Computed values

compound; theory; remark; result
Σ61 (11 1 0)[001] symmetric tilt grain boundary in bcc W; r2SCAN; this method missed its lab check; "grain boundary energy (γ_gb) 1.795 J m⁻²; excess volume per unit interface area 0.16 angstrom"
Σ21 (111) twist grain boundary in fcc Cu; RPBE; the same calculation in r2SCAN missed its lab check; GBE (grain boundary energy) 0.332 J m⁻²
Σ29 (730)[001] symmetric tilt grain boundary in bcc Mo; PBEsol; the same calculation in r2SCAN missed its lab check; GBE (grain boundary energy) 2.203 J m⁻²
asymmetric 48.6° grain boundary (2 -5 0)/(-14 -1 8) (Σ87) in fcc Ir; RPBE; not checked against measurements; grain boundary energy (γ_gb) 1.83 J m⁻²